First-principles data

At the SCAN level, Ge<sub>2</sub>Pb<sub>2</sub>S<sub>3</sub>Se<sub>3</sub> in C2/m (remark: doubtful: it includes the strain energy of another functional's geometry) shows a formation energy from the elements of -0.20 eV atom⁻¹.

At the DFT (PBEsol) level, Ga4Sb3P in P-43m (-0.5% biaxial strain in the (001) plane) shows an atomic volume of 26.0 Å³ per atom.

According to DFT (r2SCAN), Ta3VO10 in Amm2 (-0.8% biaxial strain in the (001) plane) (remark: doubtful) has a harmonic average of the effective mass of holes over crystal directions of 2.597 m₀.

At the DFT (PBE) level, B<sub>2</sub>CoFe in Pmn2<sub>1</sub> (under biaxial strain of -1.5% in the (010) plane, other dimensions fixed) shows a net spin moment of 0.28 Bohr magnetons per atom.

At the DFT (r2SCAN) level, Fe<sub>6</sub>Ge<sub>6</sub>Zr in P6/mmm (AFM stacking of FM (0001) layers) shows a net spin moment of 0.00 Bohr magnetons per atom.

According to DFT (r2SCAN), NaCl-type rubidium bromide (+2% (001) biaxial strain) has an electron band mass of 0.38 m₀.

At the DFT (PBE) level, wurtzite zinc(II) selenide in P6<sub>3</sub>mc shows a lowest Γ-point phonon frequency excluding acoustic modes (imaginary reported as negative) of 54.63 1/cm.

According to DFT (PBE), CdS<sub>2</sub>Zn in P3m1 has a calculated lowest direct band-gap energy E<sub>dir</sub> of 1.312 eV.